Calculated properties

Cu4FeS4 in I-42m, +3% uniaxial deformation along [001]
functional: r²SCAN
density of states within about 0.2 eV of the Fermi level: 0.333 states/eV per atom
spin polarisation near the Fermi level: 90.03 %
largest spin moment on one atom: 3.285 μB
energy relative to the unstrained cell: 3.095 meV/atom
uniaxial stress, positive in tension: 1.972 GPa

ZnZr3N in Pm-3m
functional: PBEsol
density of states within about 0.2 eV of the Fermi level: 0.522 states/eV per atom
Drude plasma energy (mean over directions): 3.531 eV
resistivity times mean free path, ρλ (mean over directions): 16.68 10⁻¹⁶ Ω m²

AlB2-type TiB2 in P6/mmm, +2.4% biaxial strain in the (10-10) plane, other dimensions held
functional: rSCAN
density of states within about 0.2 eV of the Fermi level: 0.141 states/eV per atom
energy relative to the unstrained cell: 20.29 meV/atom
mean in-plane stress, positive in tension: 15.19 GPa

MoNaCsCl6 in P312
functional: PBEsol
density of states within about 0.2 eV of the Fermi level: 0.815 states/eV per atom
spin polarisation near the Fermi level: 100 %
largest spin moment on one atom: 1.427 μB